rev-vdW-DF2 predicts that Mo(CH$_3$)F$_4$* → MoF$_4$* + CH$_3$* on Mo(110) has a Mo-C distance in the transition state (breaking bond) of 2.27 Å, a magnitude of the transition state's imaginary frequency (rigid slab) of 130 cm-1, a net Bader charge on the adsorbate in the transition state of -1.65 e and a zero-point correction to the forward barrier of -0.05 eV.